When MoNi₉As₂ in P4/mmm, tetragonal is calculated with r2SCAN, the density of states within about 0.4 eV of the Fermi energy is 0.990 states/eV per atom.